{"compound": "CsRbH2Cl4", "space_group": "I422", "system": "at 1 GPa", "method": "BEEF-vdW", "CBM effective mass [m_0]": 0.46}
{"compound": "LiTiPtGa", "space_group": "F-43m", "method": "HSE12s", "calculated smallest direct gap [eV]": 2.165, "directionally averaged hole effective mass (harmonic mean) [m_0]": 0.820, "median optical transition energy [eV]": 3.390}
{"compound": "triclinic C12H4P2Se2", "space_group": "P-1", "method": "r2SCAN+D3(BJ)", "remark": "doubtful", "CBM effective mass [m_0]": 1.64}
{"compound": "monoclinic Cu2Fe", "space_group": "P21/m", "system": "cell parameters taken from FeIr2", "method": "BEEF-vdW", "D(E) averaged from about 0.4 eV below to about 0.4 eV above EF [states/eV per atom]": 1.036, "highest spin moment of any atom [Bohr magnetons]": 2.813}
{"compound": "rhombohedral Sn6AuCu", "space_group": "R-3", "method": "r2SCAN-L", "remark": "doubtful: it includes the strain energy of another functional's geometry", "E_f [eV/atom]": 0.1}
{"compound": "cubic ordered Mg0.75Zn0.25S", "space_group": "P-43m", "method": "GLLB-SC", "CBM effective mass [m_0]": 0.29}
{"compound": "triclinic AlGaZnSe2TeS", "space_group": "P1", "method": "PET-OMAD-S+D3(BJ) (machine-learned potential)", "E_f [eV/atom]": -0.6}
{"compound": "orthorhombic In2Au5Ag", "space_group": "Pmm2", "method": "MACE-MPA-0 (machine-learned potential)", "lowest ω_opt(Γ) (< 0 if imaginary) [cm-1]": 37.07}
{"compound": "tetragonal PtCr2WP", "space_group": "P4/mmm", "method": "MACE-MPA-0 (machine-learned potential)", "E_f [eV/atom]": 0.4}
{"compound": "rhombohedral Sn2Cu3Ag3", "space_group": "R3m", "system": "at p = 6 GPa", "method": "r2SCAN meta-GGA", "D(E) averaged from about 0.2 eV below to about 0.2 eV above EF [states/eV per atom]": 0.205}
{"compound": "rhombohedral CrVTi3N5", "space_group": "R3m", "method": "DFT (PBEsol)", "D(E) averaged from about 0.2 eV below to about 0.2 eV above EF [states/eV per atom]": 0.484, "spin polarization around the Fermi energy [%]": 2.00, "highest spin moment of any atom [Bohr magnetons]": 1.901}
{"compound": "orthorhombic C3H20N4O10", "space_group": "Fmm2", "method": "HSE06+D3(BJ)", "CBM effective mass [m_0]": 0.64}
{"compound": "tetragonal GaNi3Pt4", "space_group": "I4/mmm", "method": "MACE-MPA-0 (machine-learned potential)", "E_f [eV/atom]": -0.3}
{"compound": "trigonal Ni2PtCoSi5", "space_group": "P3m1", "method": "PET-OMat-S (machine-learned potential)", "average volume per atom [Å3/atom]": 14}
{"compound": "orthorhombic AsInO3", "space_group": "Pnma", "method": "r2SCAN meta-GGA", "ρ_calc [g cm⁻³]": 6.285, "mean nearest-neighbor separation [Å]": 1.882, "a-axis lattice constant [Å]": 6.138, "cell length b [Å]": 7.921, "c [Å]": 5.168, "avg. NN distance at the As site (8 neighbors) [Å]": 2.543}
{"compound": "rhombohedral ordered Hg0.4Cd0.6Se0.6Te0.4", "space_group": "R3m", "method": "r2SCAN meta-GGA", "average volume per atom [Å3/atom]": 32}